{"compound": "the reaction Ta(NH)I4* → TaI4* + NH* on N-terminated ε-TaN(10-11)", "method": "rev-vdW-DF2", "tantalum-nitrogen distance in the activated complex (bond being broken) [angstrom]": 3.00, "TS imaginary mode frequency with a frozen slab (absolute value) [cm^-1]": 24, "q_ads(TS), net Bader charge [e]": -1.16, "ZPE(TS) − ZPE(reactant state) [eV]": -0.01}